{"formula": "D022 TiAl3", "sg": "I4/mmm", "case": "Sn_Ti center, 1 in 9", "xc": "r²SCAN+rVV10", "density of electronic states g(E) within roughly 0.4 eV on either side of the Fermi level [states/eV per atom]": 0.394}
{"formula": "Ca3Au2AgIn3 intermetallic", "sg": "P-62m", "case": "(10-10) surface, 6.8 Å film", "xc": "r²SCAN+SOC", "work function [eV]": 3.05}
{"formula": "Ti3TaNb2Ru6 intermetallic", "sg": "P-3m1", "case": "(10-10) surface, 11.4 Å film", "xc": "r²SCAN+SOC", "density of electronic states g(E) within roughly 0.2 eV on either side of the Fermi level [states/eV per atom]": 0.689}
{"formula": "Rb2GeAs2", "sg": "Ibam", "case": "S_As center, 1 in 12", "xc": "HSE06 hybrid DFT", "remark": "doubtful: a label or description may not fit the structure that was computed", "average distance from the dopant site to its 2 nearest neighbors [Å]": 2.759}
{"formula": "yttrium scandium indium nitride (Y2Sc3InN6)", "sg": "Pmm2", "case": "neutral Sc_Y center (site 2 of 2), 24-atom cell", "xc": "HSE06 hybrid DFT", "calculated largest eigenvalue gap in the neighborhood of the Fermi level [eV]": 1.511, "calculated energy separation between the highest filled and lowest empty states [eV]": 1.511}
{"formula": "lanthanum yttrium oxide (LaYO4)", "sg": "Cm", "xc": "DFT (PBEsol)", "volume per atom [Å3/atom]": 13.8}
{"formula": "indium nitride (InN)", "case": "Rh_In center, 1 in 18", "xc": "DFT (PBEsol)", "energy of substitution [eV]": 3.18}
{"formula": "La2CoAlO6", "sg": "R-3", "xc": "DFT (PBEsol)", "single-crystal elastic constant C13 [GPa]": 127.7, "single-crystal elastic constant C33 [GPa]": 365.9, "single-crystal elastic constant C44 [GPa]": 91.79, "isotropic Poisson ratio (VRH)": 0.363, "polycrystalline longitudinal sound velocity [km s⁻¹]": 6.254, "transverse elastic wave velocity in the polycrystal [km s⁻¹]": 2.902}
{"formula": "ScNiSn intermetallic", "sg": "F-43m", "case": "(110) surface, 10.8 Å film", "xc": "DFT (PBEsol)", "work function [eV]": 3.92}
{"formula": "LiAlSi2O6", "sg": "C222", "case": "Hg_Al center, 1 in 4", "xc": "DD-RSH-CAM", "calculated largest eigenvalue gap in the neighborhood of the Fermi level [eV]": 4.594, "calculated energy separation between the highest filled and lowest empty states [eV]": 2.989, "total magnetization of the cell [μ_B]": 1, "maximum site-projected spin moment [μ_B]": 0.276}
{"formula": "Mg3Se2Te", "sg": "Cc", "case": "(010) surface, 19.4 Å film", "xc": "DFT (PBEsol)", "E_vac − E_VBM [eV]": 6.08}
{"formula": "Ti6Ir7Al16 intermetallic", "sg": "Fm-3m", "case": "neutral V_Ir center (site 1 of 2), 29-atom cell", "xc": "DFT-LDA", "density of electronic states g(E) within roughly 0.4 eV on either side of the Fermi level [states/eV per atom]": 0.486}